First-principles data

Formula	Space group	System	Theory	Maximum atomic displacement in the host lattice [Å]
TaC	P6₃mc	neutral C self-interstitial (Cᵢ), 32-atom cell	PBEsol	1.674
TiMo6	P-1	neutral C interstitial, 28-atom cell	r2SCAN	0.357
TiPN₃	Amm2	neutral H at an interstitial site (Hᵢ), 30-atom cell	PBEsol	0.333
PdZn	R3̄m	neutral C at an interstitial site (Cᵢ), 32-atom cell	LDA	0.164
YScN₂	P4/mmm	neutral N self-interstitial (Nᵢ), 32-atom cell	r2SCAN	0.622
ZrTiBr3Cl3	P31m	neutral Ti interstitial, 24-atom cell	PBE+D3(BJ)	0.244
GaB₂N₂As	Cm	neutral vacant N site (Va_N) (4-fold site), 36-atom cell	LDA	0.365
L12 Pt₃Pb	Pm3̄m	neutral O at an interstitial site (Oᵢ), 32-atom cell	PBEsol	0.334
Si₂N₂O	Cmc2₁	neutral Si self-interstitial (Siᵢ), 30-atom cell	PBEsol	0.594
Ga₂AlP₂Sb	P3m1	neutral Sb self-interstitial (Sbᵢ), 24-atom cell	PBEsol	1.578
Sn₃GeO₈	Immm	neutral O self-interstitial (Oᵢ), 24-atom cell	PBEsol	0.705
AlBN2	P3m1	neutral N vacancy (next to 1 B), 36-atom cell	PBEsol	0.165
FePCl	Pmn2₁	neutral Fe self-interstitial (Feᵢ), 24-atom cell	PBE	0.134
LaAsTe	Pnma	neutral vacant As site (Va_As), 24-atom cell	PBEsol	0.115
α-WO₃	P4/nmm	neutral vacant O site (Va_O) (next to 1 W), 32-atom cell	PBEsol	0.367
HfZrC₂	R3̄m	neutral O at an interstitial site (Oᵢ), 28-atom cell	PBEsol	0.160
LaYCuO₄	I4mm	neutral Y self-interstitial (Yᵢ), 35-atom cell	PBEsol	1.681
GaAlP₂	P3m1	neutral P self-interstitial (Pᵢ), 36-atom cell	PBEsol	1.265
AlGa3Sb4	P-43m	neutral Al interstitial, 32-atom cell	PBE	0.147
wurtzite MgTe	-	neutral Cu at an interstitial site (Cuᵢ), under -0.75% of biaxial strain in the (0001) plane, 36-atom cell	PBE	0.065
Ti₂CN	R3̄m	neutral C self-interstitial (Cᵢ), 28-atom cell	PBE	0.601
Pb₃Sn₂S₅	C2/m	neutral S self-interstitial (Sᵢ), 30-atom cell	r2SCAN	1.012
TaNbO5	Pmm2	neutral O interstitial, 28-atom cell	PBE	0.240
KHg2	Imma	neutral Hg interstitial, 24-atom cell	r2SCAN	0.465